Computed values

ZrTiO4 in P21212 by r2SCAN => elastic modulus c44 75.1 GPa, elastic modulus c55 83.4 GPa, elastic modulus c66 114 GPa